AM05 predicts that RbAgGe$_{2}$ in P4/mmm, #123 (remark: doubtful) has a mean electronic relative permittivity of 5.238 and a long-wavelength refractive index (mean over directions) of 2.289.
HISS gives Pb3ZnSe2Te2 in Amm2 a volume of 31.1 Å³ per atom.
DFT (r2SCAN) gives SSeSn4Te2 in R-3m (at 1.5 GPa) a lattice constant a of 4.310 Å, a lattice constant c of 41.91 Å, a density of 6.213 g/cm³ and a mean distance to the nearest neighbour of 3.000 Å.
GFN1-xTB (tight binding) gives Ag$_{6}$Al in C2/m, #12 (remark: doubtful: it relaxed to a cell whose proportions differ from the given one's by over 8%) a lowest optical phonon at the zone centre (negative if imaginary) of 64.65 cm⁻¹.
hybrid DFT (HSE06) gives GdTlS2 in R-3m a volume of 27.0 Å³ per atom.
AM05 gives Cu$_{2}$CdPbS$_{2}$Te$_{2}$ in Fmm2, #42 (2 GPa) a density of states within about 0.2 eV of the Fermi level of 0.314 states/eV per atom.
DFT (PBEsol) predicts that WPdPt in Cmcm, #63 (under biaxial strain of +2.4% in the (100) plane) has a density of states within about 0.2 eV of the Fermi level of 0.622 states/eV per atom, an energy relative to the unstrained cell of 30.10 meV/atom and a mean in-plane stress, positive in tension of 13.02 GPa.
hybrid DFT (HSE06) predicts that MgVPb in P4/nmm (at 4 GPa) has a volume of 19.0 Å³ per atom.
DFT (r2SCAN) predicts that MgPbZnSnTe4 in P2/m has a mean distance from the Zn site to its 6 nearest neighbours of 2.927 Å.
DFT (PBEsol) gives MgCuO2 in Cmme (-3% uniaxial strain along [010]) a volume of 9.3 Å³ per atom.
PET-MAD-S 1.6 (machine-learned potential) gives Nb$_{2}$Cu in P2$_{1}$/m, #11 a lowest optical phonon at the zone centre (negative if imaginary) of 88.09 cm⁻¹.
HISS predicts that W8Hg in I4/mmm (+1.2% uniaxial strain along [001]) has a computed band gap of 0.00 eV.
DFT (PBEsol) predicts that PdB in P$\bar{3}$m1, #164 has a bulk modulus of 201 GPa.
rVV10 predicts that CdNS$_{3}$ in R$\bar{3}$, #148 has a bulk modulus of 41 GPa.
DFT (PBEsol) gives CdPbAs2 in P-4m2 an elastic constant C13 of 42.08 GPa, an elastic constant C33 of 62.67 GPa, an elastic constant C44 of 24.46 GPa, a Poisson's ratio (Hill average) of 0.341, a longitudinal speed of sound in a polycrystal of 3.325 km/s and a transverse speed of sound in a polycrystal of 1.632 km/s.
DFT (r2SCAN) predicts that 21R-carborundum (+3.6% uniaxial strain parallel to [1$\bar{1}$00]) has an energy relative to the unstrained cell of 19.89 meV/atom and a uniaxial stress, positive in tension of 16.92 GPa.
Experiment gives K2SeO3 (phase not stated) a formation enthalpy of -1.692 eV/atom (298 K). OFR2 gives K$_{2}$SeO$_{3}$ in P$\bar{3}$m1, #164 a formation energy of -1.49 eV per atom.
hybrid DFT (HSE06) gives GaAlB$_{2}$Sb$_{4}$ in Pmm2, #25 an electron effective mass of 0.15 electron masses.
rVV10 gives Mg$_{2}$Al$_{2}$Se$_{3}$Te$_{2}$ in P$\bar{3}$m1, #164 a formation energy of -0.87 eV per atom.
hybrid DFT (HSE06) gives Mg$_{4}$ZnSn in P4/mmm, #123 a lowest optical phonon at the zone centre (negative if imaginary) of 89.35 cm⁻¹.
WC gives Sc$_{4}$Co in I4/m, #87 (under biaxial strain of +1% in the (100) plane) a computed band gap of 0.00 eV.
mBEEF gives AuAl in P$\bar{6}$m2, #187 a density of states within about 0.2 eV of the Fermi level of 0.282 states/eV per atom and a mean Fermi velocity of 11.64 10⁵ m/s.
BEEF-vdW gives RhRuAl$_{2}$ in Fm$\bar{3}$m, #225 (remark: without LO-TO splitting) a highest zone-center phonon of 331 cm⁻¹.
TM gives KCdP in P4/nmm an electron effective mass of 0.13 electron masses.
DFT (PBEsol) predicts that Mg4MnSe2Te3 in Imm2 (remark: not the ground state) has a hole mass (harmonic mean over directions) of 0.466 m_e, a shear modulus (Hill average) of 12.25 GPa, a Young's modulus (Hill average) of 33.49 GPa, a largest spin moment on one atom of 4.356 μB, a Poisson's ratio (Hill average) of 0.367 and a longitudinal speed of sound in a polycrystal of 3.875 km/s.
PET-OMat-S (machine-learned potential) predicts that YZnIn$_{2}$ in P4/mmm, #123 has a volume of 22.9 Å³ per atom.
rVV10 predicts that In2SSeTe in P21/m (on the lattice of Sb2SSeTe) (remark: without LO-TO splitting) has a highest zone-center phonon of 249 cm⁻¹.
MACE-MPA-0 (machine-learned potential) gives CdB$_{2}$ZrS$_{3}$O$_{3}$ in P1, #1 a lowest optical phonon at the zone centre (negative if imaginary) of 67.70 cm⁻¹.
Measurements on GeSe (Pnma) find a formation enthalpy of -50.3 kJ/mol (298.15 K). DFT (LDA) gives cubic germanium(II) selenide a formation energy of -0.22 eV per atom.
AM05 predicts that Cu3Sn in Immm has a density of states within about 0.4 eV of the Fermi level of 0.238 states/eV per atom.
DFT (PBEsol) predicts that CsKH$_{2}$I$_{4}$ in I422, #97 has a computed band gap of 3.74 eV.
DFT (PBEsol) gives Co$_{2}$Al$_{3}$Si in Pn$\bar{3}$m, #224 a volume of 14.1 Å³ per atom.